First-principles data

[rev-vdW-DF2] CH₃CH₂CH on the silicon-terminated PtSi(011) surface, Miller index referred to axes b < a < c (remark: this method missed its lab check): energy of formation from CH₄(g) and H₂(g) = 2.02 eV
[rev-vdW-DF2] cyclo[CH(Si)CHCHCHCH] adsorbed on Si-terminated tetragonal MoSi2(112) (remark: this method missed its lab check): formation energy (gas-phase references: SiH₄, CH₄, H₂) = 4.81 eV
[optB88-vdW//rev-vdW-DF2] Ru(dmbd)(CO)2 adsorbed on Ru/Si-terminated CsCl-type RuSi(110), dmbd: 2,3-dimethylbutadiene (remark: the same calculation in rev-vdW-DF2 missed its lab check): E_f (vs. Ru(s), CH₄(g), H₂O(g), H₂(g)) = 7.12 eV
[DD-PBE0] a-InGaZnO (In:Ga:Zn = 1:3:2) with one O atom replaced by Cl, at an O site originally bonded to Ga at 1.84 Å, Zn at 1.98 Å, Ga at 2.01 Å, Zn at 2.16 Å, Fermi level at the conduction band minimum, against ½Cl2 and ½O2 (remark: a learned potential made the glass; not checked against measurements; one site in one model; the ion has left its site, so it's more like an interstitial near a neutral vacancy): ΔE_f (charge -1) = 3.21 eV
[HSE06 (relaxed in HSE06)] self-trapped holes (a peroxide at charge +2) in amorphous In-Ga-Zn oxide (In:Ga:Zn = 1:3:6), on atoms within a few Å of an O site at the top of the valence band, originally bonded to Zn at 1.96 Å, Zn at 1.96 Å, Zn at 2.02 Å, Zn at 2.04 Å, Fermi level at the conduction band minimum, against the perfect film (remark: a learned potential made the glass; not checked against measurements, and a related check on crystals missed; one site in one model): ΔE_f (charge +2) = 3.43 eV
[r²SCAN] a-InGaZnO (In:Ga:Zn = 2:2:1) with one O atom replaced by F, at an O site originally bonded to In at 2.05 Å, In at 2.13 Å, In at 2.16 Å, Fermi level at the conduction band minimum, against ½F2 and ½O2 (remark: a learned potential made the glass; not checked against measurements; one site in one model): ΔE_f (charge +1) = -1.06 eV, ΔE_f (charge -1) = -0.08 eV
[r2SCAN+rVV10//rev-vdW-DF2] Pt(CH₂CHCH₂)(CH₂CCH₂)* on Pt(111) (remark: the same calculation in rev-vdW-DF2 missed its lab check): ΔE_f (vs. Pt(s), CH₄(g), H₂(g)) = 5.04 eV
[optB88-vdW//rev-vdW-DF2] CHCHCCCH on the silicon-terminated IrSi(011) surface, Miller index referred to axes b < a < c (remark: the same calculation in rev-vdW-DF2 missed its lab check): energy of formation from CH₄(g) and H₂(g) = 6.26 eV
[RPBE//rev-vdW-DF2] Al(CH₃)F adspecies on the Al termination of RuAl(100) (remark: the same calculation in rev-vdW-DF2 missed its lab check): E_f (vs. Al(s), CH₄(g), HF(g), H₂(g)) = -1.08 eV
[r2SCAN+rVV10//rev-vdW-DF2] Ti(N(CH3)2)2Cl adsorbed on Al-terminated γ-TiAl(110) (remark: the same calculation in rev-vdW-DF2 missed its lab check; the slab's lower magnetic state isn't used): ΔE_f (vs. Ti(s), CH₄(g), NH₃(g), HCl(g), H₂(g)) = -0.55 eV
[HISS] interstitial N₂ in amorphous Ga-Zn-O (Ga:Zn = 2:1), at a site beside a void where it rests at charge 0 as an N2 molecule, with N bonded to Zn at 2.32 Å, and N bonded to Zn at 2.35 Å, Zn at 2.45 Å, Fermi level at the conduction band minimum, against N2 gas (remark: a learned potential made the glass; not checked against measurements; without dispersion; one site in one model; includes a lasting rearrangement of the glass): ΔE_f (charge 0) = 1.31 eV
[r²SCAN] O₂_i molecule in a-In-Ga-Zn-O at an In:Ga:Zn atomic ratio of 3:1:2, at a site beside a void where it rests at charge 0 as a triplet O2 molecule, with O bonded to no metal, and O bonded to no metal, Fermi level at the conduction band minimum, against O2 gas (remark: a learned potential made the glass; not checked against measurements, and a related check on crystals missed; without dispersion; one site in one model; includes a lasting rearrangement of the glass): ΔE_f (charge -1) = 0.20 eV
[r²SCAN] peroxide defect formed by hole self-trapping (charge state +2) in amorphous In-Ga-Zn-O (In:Ga:Zn = 1:4:1), on atoms within a few Å of an O site at the top of the valence band, originally bonded to Ga at 1.86 Å, Zn at 2.01 Å, Zn at 2.03 Å, Zn at 2.19 Å, Fermi level at the conduction band minimum, against the perfect film (remark: a learned potential made the glass; not checked against measurements, and a related check on crystals missed; one site in one model; the holes would rather be in the valence band): ΔE_f (charge +2) = 3.68 eV
[DD-PBE0] a-InGaZnO (In:Ga:Zn = 10:1:1) with one O atom replaced by N, at an O site originally bonded to In at 2.09 Å, In at 2.15 Å, In at 2.26 Å, In at 2.42 Å, Fermi level at the conduction band minimum, against ½N2 and ½O2 (remark: a learned potential made the glass; not checked against measurements, and a related check on crystals missed; a single hole may be bound too weakly; one site in one model): ΔE_f (charge 0) = 4.66 eV
[RPBE//rev-vdW-DF2] Rh(cyclo[CCHCHCHCH])(C2H4)2 adsorbed on Rh(111) (remark: the same calculation in rev-vdW-DF2 missed its lab check): ΔE_f (vs. Rh(s), CH₄(g), H₂(g)) = 11.08 eV
[HSE06] an O vacancy near the interface of amorphous SiO2 on amorphous InGaZnO4 (model 2), 1.3 Å into the amorphous InGaZnO4 from interface 2, at a site bonded to 2 In + 1 Zn, Fermi level at the VBM of amorphous InGaZnO4, against O2 molecules (remark: one site in one model; not checked against measurements): ΔE_f, charge state 0 = 3.24 eV
[HISS] Cl on O's site in amorphous In-Ga-Zn oxide (In:Ga:Zn = 2:3:1), at an O site originally bonded to Ga at 1.84 Å, Ga at 1.85 Å, In at 2.16 Å, Fermi level at the conduction band minimum, against ½Cl2 and ½O2 (remark: a learned potential made the glass; not checked against measurements; one site in one model; the ion has left its site, so it's more like an interstitial near a neutral vacancy): ΔE_f (charge -1) = 2.92 eV
[r2SCAN+rVV10//rev-vdW-DF2] cyclo[CH(SiI)CHCHCHCH]* on Si-terminated CoSi₂(111) (remark: the same calculation in rev-vdW-DF2 missed its lab check): formation energy relative to HI(g), SiH₄(g), CH₄(g) and H₂(g) = 4.40 eV
[r2SCAN+rVV10//rev-vdW-DF2] NiI* on Ni(111) (remark: the same calculation in rev-vdW-DF2 missed its lab check): ΔE_f (vs. Ni(s), HI(g), H₂(g)) = -1.07 eV
[DD-PBE0] peroxide defect formed by hole self-trapping (charge state +2) in amorphous In-Ga-Zn-O (In:Ga:Zn = 5:1:3), on atoms within a few Å of an O site at the top of the valence band, originally bonded to Zn at 1.98 Å, Ga at 1.99 Å, Zn at 2.16 Å, In at 2.16 Å, Fermi level at the conduction band minimum, against the perfect film (remark: a learned potential made the glass; not checked against measurements, and a related check on crystals missed; one site in one model): ΔE_f (charge +2) = 3.04 eV
[rev-vdW-DF2] CH₃CNHCH₃* on Ru(10-15) (remark: this method missed its lab check): formation energy (gas-phase references: CH₄, NH₃, H₂) = 1.43 eV
[RPBE//rev-vdW-DF2] CHNH₂* on Ir(111) (remark: the same calculation in rev-vdW-DF2 missed its lab check): formation energy (gas-phase references: CH₄, NH₃, H₂) = 1.15 eV
[rev-vdW-DF2] Ni(CH3C(CH2)CH3)Cl adsorbed on Al/Ni-terminated NiAl(110) (remark: this method missed its lab check): E_f (vs. Ni(s), CH₄(g), HCl(g), H₂(g)) = 1.57 eV
[r²SCAN] V_O filled by two H in low-density amorphous InGaZnO₄ (mass density 5.24 g/cm³), mean over sites, Fermi level at the conduction band minimum, against ½O2 and ½H2 (remark: a learned potential made the glass; not checked against measurements): ΔE_f (charge +2) = 2.78 eV, ΔE_f (charge 0) = 3.84 eV
[RPBE//rev-vdW-DF2] Ti(CH3NCH2)(N(CH3)2)Cl2 adsorbed on Si/Ti-terminated C54-TiSi2(131) (axes a < b < c) (remark: the same calculation in rev-vdW-DF2 missed its lab check): ΔE_f (vs. Ti(s), CH₄(g), NH₃(g), HCl(g), H₂(g)) = 0.27 eV
[HISS] interstitial C near the interfaces of SiO₂ on 4H-SiC(0001) and (000-1), 1.0 Å into the amorphous SiO2 from interface 1, the Si face, (0001), of 4H-SiC against SiO2, bonded to 1 H + 1 O + 1 Si at charge +2, bonded to 1 O + 3 Si at charge -2, Fermi level at the VBM of 4H-SiC, against graphite (remark: one site in one model; the defect moves or rebonds away from this site; not checked against measurements): ΔE_f, charge state +2 = 2.12 eV, ΔE_f, charge state +1 = 2.98 eV, ΔE_f, charge state 0 = 3.17 eV
[r2SCAN+rVV10//rev-vdW-DF2] SiCl₂I adspecies on the Si termination of Mo₃Si(110) (remark: the same calculation in rev-vdW-DF2 missed its lab check): formation energy relative to HCl(g), SiH₄(g), HI(g) and H₂(g) = -4.00 eV
[r2SCAN+rVV10//rev-vdW-DF2] atomic H adsorbed on Al/Sc-terminated Al3Sc(111) precovered with 13.8 Al per nm², 1.16 nm² cell (remark: the same calculation in rev-vdW-DF2 missed its lab check on clean surfaces): E_f [reference species: H₂(g)] = 0.02 eV, change in adsorption energy relative to the clean surface (positive = weaker binding) = 0.52 eV
[HSE06] amorphous Ga₂O₃ containing an O_i defect, at a site where it rests at charge 0 as a peroxide ion, with O bonded to Ga at 1.95 Å, Ga at 1.97 Å, and O bonded to Ga at 1.91 Å, Ga at 2.03 Å, Fermi level at the conduction band minimum, against ½O2 (remark: a learned potential made the glass; not checked against measurements, and a related check on crystals missed; one site in one model): ΔE_f (charge 0) = 1.02 eV, ΔE_f (charge -2) = -2.18 eV
[HSE06 (relaxed in HSE06)] oxygen interstitial defect in amorphous In-Ga-Zn oxide of metal composition In:Ga:Zn = 4:1:1, at a site where it rests at charge 0 as a peroxide ion, with O bonded to Ga at 1.89 Å, In at 2.26 Å, and O bonded to Zn at 1.98 Å, In at 2.21 Å, Ga at 2.21 Å, Fermi level at the conduction band minimum, against ½O2 (remark: a learned potential made the glass; not checked against measurements, and a related check on crystals missed; one site in one model): ΔE_f (charge 0) = 1.22 eV
[optB88-vdW//rev-vdW-DF2] iPr-amd adsorbed on Co(0001), iPr-amd: N,N'-diisopropylacetamidinate (remark: the same calculation in rev-vdW-DF2 missed its lab check): formation energy (gas-phase references: CH₄, NH₃, H₂) = 5.19 eV
[HSE06] Ge vacancy near the interface of pseudomorphic Si₀.₇₅Ge₀.₂₅ on Si(001), 0.7 Å into the Si0.75Ge0.25 from interface 1, at a site bonded to 4 Si, Fermi level at the VBM of Si0.75Ge0.25, against Ge (remark: one site in one model; a nearby site is lower; a lower state of another sort isn't counted; not checked against measurements): ΔE_f, charge state +2 = 4.26 eV, ΔE_f, charge state +1 = 4.08 eV, ΔE_f, charge state 0 = 3.91 eV